Task: estimate the r2SCAN result for Ta3W [P4/mmm].
Answer: free-carrier plasma frequency 8.2 eV, Fermi-surface rms of the electron group velocity 0.67 ×10⁶ m/s, N_↑(E_F) + N_↓(E_F) 0.99 per eV per atom, electron-phonon coupling strength 0.70, electron–phonon transport coupling constant λ_tr 0.66 and phonon energy at 50% of the integrated transport EPC strength λ_tr 15 meV